DFT results

formula  symmetry  theory  result
InGa2BPN3  Cm  GGA-PBEsol  softest optical mode frequency at q = 0 (negative if unstable) -465.2 cm-1
BiF₅Pb  C2/c  GGA-PBEsol  conduction-band effective mass 0.55 m_0
Co2Al3RuCu2  I4mm  optB86b-vdW  N(E) within ~0.4 eV of EF 0.822 states/eV per atom; spin polarization around the Fermi energy -16.76 %; largest atomic spin magnetic moment 0.656 μB
CaCuGe₂Ru  I4̄m2  MACE-MPA-0 (machine-learned potential)  softest optical mode frequency at q = 0 (negative if unstable) 91.84 cm-1